compound; system; functional; remark; Al 2p3/2 core-electron binding energy (CEBE) from the adsorbate-free substrate's vacuum level on a scale anchored to one measured line [eV]
bare (0001) surface of α-Al2O3; "surface Al atom (bonded to 3 O, and to C of the adsorbate; 0.4 Å above the adsorbate-free surface's top heavy atom) beside intact adsorbed ZnEt2, coverage 0.73 per nm²"; r2SCAN ΔSCF on r2SCAN+rVV10 geometries; "its lab check passed, but had no case like this; its calibration, in a metal, may not carry over; at best metastable, as a reacted form is lower"; 78.59
bare AlN(10-10); "surface Al atom (bonded to 3 N, and to C of the adsorbate; 0.2 Å above the adsorbate-free surface's top heavy atom) beside reacted SiMe3(NMe2) (split into C4H12NSi (on Al and N) and CH3 (on Al)), coverage 1.08 per nm²"; HSE06 ΔSCF on r2SCAN+rVV10 geometries; "its lab check passed, but had no case like this; its calibration, in a metal, may not carry over; other products may be lower"; 77.87